DFT results

Q: What does LDA+U+SOC give for a (0001)-oriented PuCl₃ surface in P6₃/m, #176 (8.3 Å film) (remark: doubtful: it includes the strain energy of another functional's geometry)?
A: The E_surf is 0.56 J m-2.

Task: estimate the r2SCAN+rVV10 result for the (101) surface of Al8Si in I4/mmm (14.4 Å film).
Answer: E_surf 1.25 J m-2

Q: What does r2SCAN+D3(BJ)-ATM give for the (11-20) surface of Pd2TeSe6 in P-31m (13.4 Å film) (remark: doubtful: it includes the strain energy of another functional's geometry)?
A: The E_surf is 0.45 J m-2.

Q: What does HSE06 give for the (001) surface of Ba3SiO in Pnma (11.1 Å film)?
A: The E_surf is 0.43 J m-2.

Q: What does SevenNet-0 (machine-learned potential) give for a (11-20)-oriented SrPtPdO₆ surface in P312, #149 (7.8 Å film)?
A: The E_surf is 0.96 J m-2.

Task: estimate the LDA result for the (11-20) surface of Cu7Al in R-3m (6.4 Å film) (remark: doubtful: it includes the strain energy of another functional's geometry).
Answer: E_surf 1.76 J m-2

Task: estimate the MACE-MPA-0 (machine-learned potential) result for a (100)-oriented Mo₃CrC₄ surface in Imm2, #44 (5.7 Å film).
Answer: E_surf 2.83 J m-2

As measured, TiO2 (rutile, P42/mnm) has a mean surface energy of 2.2 J/m² (anhydrous surface).
Task: estimate the r²SCAN result for the (001) surface of rutile (TiO₂) (4.4 Å film).
Answer: E_surf 2.26 J m-2

Task: estimate the SCAN result for the (001) surface of Al2GeO5 in Cmcm (14.2 Å film) (remark: doubtful: it includes the strain energy of another functional's geometry).
Answer: E_surf 1.71 J m-2

Task: estimate the PET-OMat-S (machine-learned potential) result for a (311)-oriented fluorite-type PtIn₂ surface (7.7 Å film).
Answer: E_surf 0.90 J m-2

Q: What does r2SCAN+SOC give for the (010) surface of Ag2HgGeSe3Te in Cm (4.2 Å film) (remark: doubtful: it includes the strain energy of another functional's geometry)?
A: The E_surf is 0.32 J m-2.

Task: estimate the PBEsol result for the (100) surface of MnNiCu2 in I4/mmm (7.0 Å film).
Answer: E_surf 2.16 J m-2

Task: estimate the r2SCAN+rVV10 result for a (11-20)-oriented Ru₃Ir₂Ni surface in P3m1, #156 (5.4 Å film) (remark: doubtful: it includes the strain energy of another functional's geometry).
Answer: E_surf 3.71 J m-2

Task: estimate the LDA result for a (110)-oriented Ti₄CuGa₅ surface in P4/m, #83 (17.5 Å film) (remark: doubtful: it includes the strain energy of another functional's geometry).
Answer: E_surf 2.26 J m-2

Task: estimate the HSE03 result for a (001)-oriented Rh₂Pt₃ surface in I4/mmm, #139 (9.7 Å film) (remark: doubtful: it includes the strain energy of another functional's geometry).
Answer: E_surf 1.89 J m-2

Q: What does MACE-MPA-0+D3(BJ) (machine-learned potential) give for a (010)-oriented SrCaZnP₂ surface in Cmc2₁, #36 (8.0 Å film)?
A: The E_surf is 0.97 J m-2.

Q: What does PET-MAD-S 1.6 (machine-learned potential) give for a (100)-oriented Sc₂Ti₂Ge₂N surface in I4/mmm, #139 (10.0 Å film)?
A: The E_surf is 1.77 J m-2.

Q: What does EAM (force field) give for the (11-20) surface of PtCuAl in P-3m1 (8.5 Å film)?
A: The E_surf is 1.54 J m-2.

Task: estimate the PBEsol result for a (001)-oriented Pb₄CdS₅ surface in I4/m, #87 (8.8 Å film).
Answer: E_surf 0.28 J m-2

Task: estimate the HISS result for the (010) surface of FeCo5Al6 in Cmmm (6.0 Å film) (remark: doubtful: it includes the strain energy of another functional's geometry).
Answer: E_surf 1.27 J m-2

Task: estimate the LDA result for a (001)-oriented Tl₃ClBr₂ surface in Immm, #71 (13.7 Å film) (remark: doubtful: it includes the strain energy of another functional's geometry).
Answer: E_surf 0.27 J m-2

Task: estimate the r²SCAN result for a (100)-oriented SrRhZn surface in P4/nmm, #129 (6.7 Å film).
Answer: E_surf 0.90 J m-2

Task: estimate the HSE06 result for a (001)-oriented Ba₂MgO₃ surface in C2/c, #15 (6.2 Å film).
Answer: E_surf 0.72 J m-2

Q: What does r²SCAN give for a (010)-oriented AgTeSe₄ surface in P2/c, #13 (7.9 Å film) (remark: doubtful: it includes the strain energy of another functional's geometry)?
A: The E_surf is 0.38 J m-2.

Task: estimate the r²SCAN result for the (010) surface of Sr2ScSbO6 in P21/c (11.4 Å film).
Answer: E_surf 1.50 J m-2

Task: estimate the r2SCAN+SOC result for a (110)-oriented RhInBi surface in F-43m, #216 (16.0 Å film).
Answer: E_surf 0.75 J m-2

Q: What does MACE-MPA-0 (machine-learned potential) give for a (100)-oriented CaNiAsN surface in P4/nmm, #129 (5.5 Å film)?
A: The E_surf is 1.03 J m-2.

Q: What does r²SCAN give for the (100) surface of SrPd2Sb in Pnma (3.9 Å film)?
A: The E_surf is 0.91 J m-2.

Task: estimate the optB88-vdW result for a (110)-oriented Ti₂Pd₂GaBi surface in I-42d, #122 (4.3 Å film) (remark: doubtful: it includes the strain energy of another functional's geometry).
Answer: E_surf 1.28 J m-2

Q: What does EAM (force field) give for the (11-20) surface of FeCoPt in P-6m2 (10.2 Å film)?
A: The E_surf is 2.26 J m-2.

Task: estimate the PET-OMat-S (machine-learned potential) result for a (010)-oriented GaAl₄P₄As surface in Imm2, #44 (9.7 Å film).
Answer: E_surf 0.87 J m-2

Task: estimate the HSE06 result for the (101) surface of In2AlTe4 in I-42m (5.7 Å film) (remark: doubtful: it includes the strain energy of another functional's geometry).
Answer: E_surf 0.19 J m-2